DFT results

crystal  space group  method  electron effective mass m<sub>e</sub>* at 16° from c [m_0]  electron effective mass along b [m_0]  electron eff. mass (16° off the (100) normal) [m_0]
CaGeSiO5  C2/c  DFT-r2SCAN  0.43  0.50  0.54